Simulation summary

## Ca/Ge co-doped rocksalt GaN with 25% Ca and 25% Ge on the cation sites, no applied stress, one SQS realization with cell contents Ga₂₄Ca₁₂Ge₁₂N₄₈
r2SCAN+rVV10 results
Q_Bader(Ga), mean: 1.62 e
Q_Bader(Ge), mean: 2.00 e
Q_Bader(Ca), mean: 1.46 e
Q_Bader(N), mean: -1.67 e